{"compound": "bare β-Ga2O3(010)", "system": "surface Ga atom (bonded to 3 O, and to O of the adsorbate; 0.1 Å below the adsorbate-free surface's top heavy atom) beside the adsorbed product of the step H2O → OH* + H* (H2O dissociates at a bond to H), coverage 0.73 per nm²", "method": "PBEsol ΔSCF on r2SCAN+rVV10 geometries", "remark": "its lab check passed, but had no case like this; the surface is metastable, as it has a lower form; the product may have lower forms", "core-level Ga 2p3/2 binding-energy shift (relative to the substrate's own line) [eV]": 0.76}
{"compound": "hydroxylated m-HfO2(-111) with terminal and bridging OH coverages of 2.3 and 2.3 nm⁻²", "system": "Ga atom (in C4H12GaN2; bonded to 2 N, and to 2 O of the surface) of the adsorbed product of the step O-H* + Ga(NMe2)3 → O-Ga(NMe2)2* + HNMe2, coverage 0.76 per nm²", "method": "PBEsol ΔSCF on r2SCAN+rVV10 geometries", "remark": "not checked against measurements; the product may have lower forms", "core-level Ga 2p3/2 binding-energy shift (relative to Ga bonded to 3 N in gaseous Ga(NMe2)3) [eV]": -0.39}
{"compound": "clean GaN(10-10) slab", "system": "surface Ga atom (bonded to 3 N, and to I of the adsorbate; 0.1 Å below the adsorbate-free surface's top heavy atom) beside reacted SiH2I2 (split into H2ISi (on Ga and N) and I (on Ga)), coverage 1.01 per nm²", "method": "PBEsol ΔSCF on r2SCAN+rVV10 geometries", "remark": "its lab check passed, but had no case like this; other products may be lower", "core-level Ga 2p3/2 binding-energy shift (relative to the substrate's own line) [eV]": 0.27}
{"compound": "clean amorphous InGaZnO4", "system": "surface Ga atom (bonded to 3 O, and to N of the adsorbate; 1.1 Å below the adsorbate-free surface's top heavy atom) beside the adsorbed product of the step Hf(NMe2)3* → Hf(NMe2)2* + NMe2* (earlier: Hf(NMe2)4 dissociates at its bond to NMe2), coverage 0.86 per nm²", "method": "PBEsol ΔSCF on r2SCAN+rVV10 geometries", "remark": "its lab check passed, but had no case like this; one small patch, and a learned potential made the glass; the product may have lower forms", "core-level Ga 2p3/2 binding-energy shift (relative to the substrate's own line) [eV]": 0.04}
{"compound": "bare In0.5Ga0.5As(110)", "system": "Ga atom (in C2H6Ga; bonded to 2 C, and to As of the surface) of reacted GaMe3 (split into C2H6Ga (on As) and CH3 (on Ga)), coverage 0.69 per nm²", "method": "r2SCAN ΔSCF on r2SCAN+rVV10 geometries", "remark": "not checked against measurements; the alloy is an ordered stand-in; other products may be lower", "core-level Ga 2p3/2 binding-energy shift (relative to Ga bonded to 3 C in gaseous GaMe3) [eV]": -0.87, "initial-state part of the Ga 2p3/2 shift (relative to Ga bonded to 3 C in gaseous GaMe3) [eV]": 1.41, "final-state (screening) part of the Ga 2p3/2 shift (relative to Ga bonded to 3 C in gaseous GaMe3) [eV]": -2.28}